DFT results

Si(100)-(2×1) with 0.5 ML OH and 0.5 ML H, one of each per dimer, every OH on the same side of the dimer row, reaction O-H* + Hf(NEtMe)4 → O-Hf(NEtMe)3* + HNEtMe (first ligand exchange), A = 1.18 nm² per surface cell
functional: r2SCAN+rVV10
zero-point vibrational contribution to the energy of reaction, from isolated reactants to isolated products: 0.05 eV